| Crystal | Symmetry | Case | Functional | Remark | Isotropic hyperfine parameter a for zirconium-91 [MHz] |
|---|---|---|---|---|---|
| monoclinic ZrO2 | - | defect pair of an aluminum dopant on a zirconium site and a chlorine dopant on an oxygen site, charge +1, spin 1/2, on the O site with 3 Zr at a mean 2.09 Å, about C1 symmetry, nucleus: Zr with 7 O at 2.01 to 2.41 Å, 2.17 Å from the atom with the most spin | DD-PBE0 on HSE06 geometries | this charge is never the stable one; the isotropic part is numerically unsure by about 3 MHz; the isotropic part lacks core polarization | 11.0 |
| HfZrO4 | Pc | Sr on Hf's site next to Ta on Hf's site, polar orthorhombic phase, Hf and Zr in alternate (001) planes, charge 0, spin 1/2, about C1 symmetry, nucleus: Zr with 7 O at 2.01 to 2.33 Å, 2.1 Å from the atom with the most spin | r2SCAN on HSE06 geometries | this charge is never the stable one; the isotropic part is numerically unsure by about 3 MHz; the isotropic part lacks core polarization; in a test radical the isotropic part was over 25% off the all-electron value | 12.4 |